Simulation summary

At the HSE06 level, orthorhombic tantalum niobium phosphide Ta2NbP(010) in Cmcm, orthorhombic (9.6 Å slab) (remark: doubtful: it includes the strain energy of another functional's geometry) shows a surface energy of 2.8 J/m².
At the HSE06 level, tetragonal intermetallic Nb5Mo4(110) in I4/mmm, tetragonal (20.4 Å slab) (remark: doubtful: it includes the strain energy of another functional's geometry) shows a surface energy of 2.7 J/m².
According to r2SCAN, the (010) surface of CuIn2Se3Cl in Cm (10.2 Å film) has a surface energy of 0.4 J/m².
At the LDA level, tetragonal intermetallic HfIr8(110) in I4/mmm, tetragonal (11.6 Å slab) (remark: doubtful: it includes the strain energy of another functional's geometry) shows a surface energy of 3.6 J/m².
At the MACE-MPA-0 (machine-learned potential) level, rhombohedral HgGa4As4S(11-20) in R3m, rhombohedral (8.0 Å slab) shows a surface energy of 0.4 J/m².
According to LDA, the (110) surface of InGaNAs in Pmc21 (9.9 Å film) (remark: doubtful: it includes the strain energy of another functional's geometry) has a surface energy of 0.8 J/m².
At the MACE-MPA-0+D3(BJ) (machine-learned potential) level, tetragonal potassium silver selenide KAgSe(100) in P4/nmm, tetragonal (13.3 Å slab) shows a surface energy of 0.6 J/m².
At the HSE06 level, orthorhombic lead cadmium sulfide Pb3CdS4(100) in Imm2, orthorhombic (10.1 Å slab) shows a surface energy of 0.4 J/m².
At the MACE-MPA-0 (machine-learned potential) level, monoclinic intermetallic Sr3In4Al2(010) in C2/m, monoclinic (7.3 Å slab) shows a surface energy of 0.6 J/m².
At the r2SCAN level, hexagonal Lu2O2Se(11-20) in P6_3/mmc, hexagonal (5.6 Å slab) shows a surface energy of 1.2 J/m².
At the PBEsol level, tetragonal intermetallic TiCo5Al4(101) in P4/mmm, tetragonal (11.2 Å slab) shows a surface energy of 3.0 J/m².
According to HSE06, monoclinic MgSiPAs(010) in Cc, monoclinic (12.4 Å slab) has a surface energy of 0.8 J/m².
According to LDA, monoclinic silver palladium fluoride Ag2PdF4(010) in P2_1/c, monoclinic (13.1 Å slab) (remark: doubtful: it includes the strain energy of another functional's geometry) has a surface energy of 0.7 J/m².
At the PBEsol level, monoclinic intermetallic Sr2Pt2InSn3(010) in Cm, monoclinic (4.4 Å slab) shows a surface energy of 0.9 J/m².
According to HISS, hexagonal intermetallic NiIn6Bi2(10-10) in P-62m, hexagonal (20.6 Å slab) (remark: doubtful: it includes the strain energy of another functional's geometry) has a surface energy of 0.3 J/m².
According to PET-OMat-S (machine-learned potential), hexagonal intermetallic Zr3PtPd2Al3(10-10) in P-62m, hexagonal (17.9 Å slab) has a surface energy of 1.7 J/m².
At the PBEsol level, orthorhombic sodium copper zirconium telluride NaCuZrTe3(001) in Pnma, orthorhombic (5.4 Å slab) shows a surface energy of 0.3 J/m².
According to EAM (force field), rhombohedral intermetallic Ag4Al3(11-20) in R3m, rhombohedral (7.3 Å slab) has a surface energy of 1.1 J/m².
At the rVV10 level, hexagonal intermetallic CoAl3(0001) in P6_3/mmc, hexagonal (15.0 Å slab) (remark: doubtful: it includes the strain energy of another functional's geometry) shows a surface energy of 1.6 J/m².
At the r2SCAN level, monoclinic Ag2HgSiS3Se(010) in Cm, monoclinic (7.9 Å slab) shows a surface energy of 0.3 J/m².
According to PET-OMat-S (machine-learned potential), orthorhombic calcium iron nitride Ca3FeN3(110) in Cmcm, orthorhombic (12.8 Å slab) has a surface energy of 1.1 J/m².
At the r2SCAN+rVV10 level, tetragonal intermetallic MnIr2Al3(110) in P4/mmm, tetragonal (8.3 Å slab) shows a surface energy of 2.3 J/m².
According to MACE-MPA-0 (machine-learned potential), orthorhombic Pb2CdSe2Te(010) in Immm, orthorhombic (9.1 Å slab) has a surface energy of 0.2 J/m².
At the PBEsol level, orthorhombic intermetallic BaCo2Ga5(010) in Immm, orthorhombic (6.9 Å slab) shows a surface energy of 1.2 J/m².